Simulation summary

r2SCAN meta-GGA gives Mg4Ag3In2 (C2/m) a ρλ figure of merit along the worst transport axis of 13.3 ×10⁻¹⁶ Ω m². r2SCAN meta-GGA gives TiRh2Au (P4/mmm, #123) a ρλ figure of merit along the worst transport axis of 16.2 ×10⁻¹⁶ Ω m² and a current spin polarisation P of -33 %. r2SCAN meta-GGA gives VPdAu6 (P4/mmm, #123) a ρλ figure of merit along the worst transport axis of 42.0 ×10⁻¹⁶ Ω m². r2SCAN meta-GGA predicts that Cr2MnGeN (Pmm2, #25) has a ρλ figure of merit along the worst transport axis of 27.9 ×10⁻¹⁶ Ω m². r2SCAN meta-GGA gives Pd2Zn (Pnma, #62) a ρλ figure of merit along the worst transport axis of 26.5 ×10⁻¹⁶ Ω m². r2SCAN meta-GGA gives Sc6C3Se2 (C2/m) a ρλ figure of merit along the worst transport axis of 46.6 ×10⁻¹⁶ Ω m² and a current spin polarisation P of 13 %. r2SCAN meta-GGA predicts that Hf4GaSiC2 (P-6m2, #187) has a ρλ figure of merit along the worst transport axis of 20.7 ×10⁻¹⁶ Ω m². r2SCAN meta-GGA gives Hf4InSnC2 (P-6m2, #187) a ρλ figure of merit along the worst transport axis of 33.3 ×10⁻¹⁶ Ω m². r2SCAN meta-GGA gives YHfZn17 (R3m) a ρλ figure of merit along the worst transport axis of 22.5 ×10⁻¹⁶ Ω m². r2SCAN meta-GGA predicts that ScHfRuAl (P4mm, #99) has a ρλ figure of merit along the worst transport axis of 49.6 ×10⁻¹⁶ Ω m². r2SCAN meta-GGA gives Nb2NiP (P21/m, #11) a ρλ figure of merit along the worst transport axis of 23.2 ×10⁻¹⁶ Ω m². r2SCAN meta-GGA gives Sc4Rh2Ag (R-3m, #166) a ρλ figure of merit along the worst transport axis of 15.3 ×10⁻¹⁶ Ω m². r2SCAN meta-GGA predicts that Mg14InBi (P-6m2, #187) has a ρλ figure of merit along the worst transport axis of 18.9 ×10⁻¹⁶ Ω m². r2SCAN meta-GGA predicts that Sc2NbNi9 (P4/mmm, #123) has a ρλ figure of merit along the worst transport axis of 26.9 ×10⁻¹⁶ Ω m² and a current spin polarisation P of 3 %. r²SCAN+rVV10 gives Y8GeTe3S3 (R-3m) a ρλ figure of merit along the worst transport axis of 76.7 ×10⁻¹⁶ Ω m². r2SCAN meta-GGA gives Hf2PdSb3 (P-4m2, #115) a ρλ figure of merit along the worst transport axis of 58.5 ×10⁻¹⁶ Ω m². r2SCAN meta-GGA gives La2YAl2 (Immm) a ρλ figure of merit along the worst transport axis of 28.6 ×10⁻¹⁶ Ω m². r2SCAN meta-GGA predicts that Fe5RhIr6 (Cmmm) has a ρλ figure of merit along the worst transport axis of 18.6 ×10⁻¹⁶ Ω m². r2SCAN meta-GGA predicts that FeGeAsO (Pmc21, #26) has a ρλ figure of merit along the worst transport axis of 77.8 ×10⁻¹⁶ Ω m². r2SCAN meta-GGA predicts that PdAu6 (P4/mmm) has a ρλ figure of merit along the worst transport axis of 13.2 ×10⁻¹⁶ Ω m². r2SCAN meta-GGA gives Sc2Ti3Ga4 (P21/c) a ρλ figure of merit along the worst transport axis of 37.7 ×10⁻¹⁶ Ω m² and a current spin polarisation P of 29 %. r2SCAN meta-GGA predicts that V4AuC3 (P63/mmc, #194) has a ρλ figure of merit along the worst transport axis of 27.1 ×10⁻¹⁶ Ω m². r2SCAN meta-GGA gives Ni3IrZn4 (Pmmm, #47) a ρλ figure of merit along the worst transport axis of 19.1 ×10⁻¹⁶ Ω m². r2SCAN meta-GGA gives Cu8Ag (Immm, #71) a ρλ figure of merit along the worst transport axis of 8.20 ×10⁻¹⁶ Ω m². r2SCAN meta-GGA gives Y3Fe2Ge4 (C2/m, #12) a ρλ figure of merit along the worst transport axis of 60.4 ×10⁻¹⁶ Ω m². r2SCAN meta-GGA gives Sr2ScAu4Ga3 (P-4m2, #115) a ρλ figure of merit along the worst transport axis of 40.0 ×10⁻¹⁶ Ω m². r2SCAN meta-GGA gives Sc2Rh5B4 (Fmmm, #69) a ρλ figure of merit along the worst transport axis of 27.1 ×10⁻¹⁶ Ω m². r2SCAN meta-GGA predicts that CoUS3 (Pnma) has a ρλ figure of merit along the worst transport axis of 158 ×10⁻¹⁶ Ω m² and a current spin polarisation P of 100 %. r2SCAN meta-GGA predicts that La2Pd5Cu2In (P4/mbm) has a ρλ figure of merit along the worst transport axis of 33.0 ×10⁻¹⁶ Ω m². r2SCAN meta-GGA predicts that NiPt2Zn4 (R-3m, #166) has a ρλ figure of merit along the worst transport axis of 13.0 ×10⁻¹⁶ Ω m². r2SCAN meta-GGA gives Sr2Pd3Sn4Ge (P-4m2, #115) a ρλ figure of merit along the worst transport axis of 60.5 ×10⁻¹⁶ Ω m². r2SCAN meta-GGA gives Mg4Sn5 (I4/mmm, #139) a ρλ figure of merit along the worst transport axis of 12.5 ×10⁻¹⁶ Ω m².